crystal & system & method & remark & distance from the attacked Ta to the leaving N [Å] & distance from the attacked Ta to the molecule's O [Å] & distance from the molecule's O to the transferred H [Å] & distance from the leaving N to the transferred H [Å] \\
\hline
amorphous Ta3N5 & reaction Ta-N + H2O → Ta-OH + H-N of one molecule with one Ta-N bond, at one 2.17 Å bond picked as typical, with the attacked Ta bonded to 7 N, and the leaving N to 3 Ta at angles of 98° and 100° to the bond, in the product & r²SCAN+rVV10 & a learned potential made the glass; other bonds change too; the molecule falls apart with no barrier; the attacked bond doesn't fully break & 2.30 & 2.08 & 2.57 & 1.03 \\